Simulation summary

DFT-r2SCAN run on ScMnCoB2 [No. 119] finished: σ_abs/V for a small spherical nanoparticle in water at λ = 400–700 nm = 14 μm²/μm³, σ_abs/V for a small spherical nanoparticle in water at λ = 700–1350 nm = 4.9 μm²/μm³
DFT-r2SCAN run on Pt9Cu3B5 [No. 189] finished: σ_abs/V for a small spherical nanoparticle in water at λ = 400–700 nm = 17 μm²/μm³, σ_abs/V for a small spherical nanoparticle in water at λ = 700–1350 nm = 3.9 μm²/μm³